Task: estimate the HSE06 result for regular Si-Si bond + 2 Cl, SiO<sub>2</sub>/Si(001) interface, model 2 (1.9 Å into the Si from interface 1) (remark: one site in one model; the defect moves or rebonds away from this site; its rebonding leaves an atom further out short of a bond; not checked against measurements).
Answer: total detachment energy of 2 Cl to free atoms at unchanged charge state +2 4.62 eV and total detachment energy of 2 Cl to free atoms at unchanged charge state +1 4.76 eV